tetragonal Cs2TeCl4I2 (I4/mmm) by PBEsol => electron effective mass 0.36 electron masses
rhombohedral BiLi2NaBr6 (R3) by PBEsol => electron effective mass 0.84 electron masses
rhombohedral Mg4KSb3 (R-3m) by PBEsol => electron effective mass 0.29 electron masses
LuScV2O8 (I-4m2) by r2SCAN => electron effective mass 1.13 electron masses
cubic NbAlO4 (F-43m) by PBEsol => electron effective mass 2.30 electron masses
monoclinic AlPS2Se2 (C2) by PBEsol => electron effective mass 0.61 electron masses
Pb2SnI6 (R-3m) by LDA => electron effective mass 0.32 electron masses
tetragonal B5N4Sb (I-4) by PBEsol (remark: doubtful) => electron effective mass 0.33 electron masses
monoclinic Hg2Zn3PbS5Se (Cm) by PBEsol => electron effective mass 0.18 electron masses
rhombohedral AuRb3SeS (R3c) by LDA => electron effective mass 0.40 electron masses
rhombohedral ordered In0.8Ga0.2P (R3m) by r2SCAN => electron effective mass 0.10 electron masses
rhombohedral InBiF6 (R-3) by r2SCAN => electron effective mass 0.67 electron masses
tetragonal KCsS (P4/nmm) by WC => electron effective mass 0.30 electron masses
BaMgNF (P4/nmm) by GLLB-SC => electron effective mass 0.39 electron masses
orthorhombic Cd4Mg2S5Se (Pmm2) by PBEsol => electron effective mass 0.25 electron masses
tetragonal ordered MgSn0.5Si0.5P2 (I-4) by r2SCAN (remark: doubtful) => electron effective mass 0.48 electron masses
hexagonal BeRbSb (P-6m2) by r2SCAN => electron effective mass 0.48 electron masses
Au2Bi2O2SSe (P4mm) by r2SCAN => electron effective mass 0.25 electron masses
rhombohedral ZrSc2MgO6 (R3) by vdW-DF-C09 => electron effective mass 2.04 electron masses
orthorhombic ordered In0.4Ga0.4Al0.2P (Imm2) by r²SCAN-L => electron effective mass 0.13 electron masses
tetragonal Zn4GeSe5 (I4) by LDA => electron effective mass 0.22 electron masses
cubic Pd2CsH (Fd-3m) by mBEEF => electron effective mass 0.49 electron masses
Al3GaS3Se3 (R3) by HSE12s => electron effective mass 0.63 electron masses
rhombohedral GeHfO3 (R3m) by PBEsol => electron effective mass 0.62 electron masses